compound; symmetry; system; theory; result
Ag1 Cu1 In2 S4; I-42m, #121; -; SevenNet-l3i5 (machine-learned potential); "C44 24.10 GPa; VRH Poisson's ratio 0.358; isotropic aggregate V_P 4.202 km s⁻¹; polycrystalline shear wave velocity 1.977 km s⁻¹; Debye temperature from elastic wave velocities 231.6 K"
Bi3 Ga1 Hf2; P-4m2, #115; -; PET-OMat-S (machine-learned potential); formation energy -0.12 eV/atom
As5 Ga3 In2; Imm2, #44; -; PBEsol; K_0 62 GPa
Bi1 Sb1 Ti2 Zr2; I4mm, #107; -; r2SCAN+SOC; density of states within about 0.2 eV of the Fermi energy 0.629 states/eV per atom
O4 Si1 Zn2; Cmmm, #65; -; mTASK; electron effective mass 0.30 mₑ
Au1 Ta1; Pmma, #51; -; PET-OMat-S (machine-learned potential); mean atomic volume 17.6 Å³/atom
Al1 As5 B1 Ga3; R3m, #160; fixed Ga₃AlBP₅ cell; HISS; calculated bandgap energy 1.40 eV
Co2 Mn1 Sc2 Sn1; P-3m1, #164; -; PBEsol; "polycrystalline shear wave velocity 2.824 km s⁻¹; Debye temperature from elastic wave velocities 379.0 K"